{"formula": "non-crystalline In–Ga–Zn oxide with [In]:[Ga]:[Zn] = 2:1:1", "case": "In atom (bonded to 7 O at 2.07 to 2.44 Å), non-defective cell, melt-quench realization 8", "xc": "HSE06 on r2SCAN geometries", "remark": "such values missed their lab check, which had only other elements; a learned potential made the glass; the sign means little, as η is near 1", "quadrupole coupling C_Q of ¹¹⁵In [MHz]": -268}